Computed values

2H-MoSe2, Bi atom occupying a Mo lattice site (BiMo) by DD-RSH-CAM -> nearest-neighbor Bi-Se distance (charge state +1) 2.72 angstrom, Bi dopant offset from the lattice site at q = +1 0.06 angstrom, nearest-neighbor Bi-Se distance (charge state 0) 2.71 angstrom, Bi dopant offset from the lattice site at q = 0 0.18 angstrom, nearest-neighbor Bi-Se distance (charge state -1) 2.72 angstrom, Bi dopant offset from the lattice site at q = -1 0.24 angstrom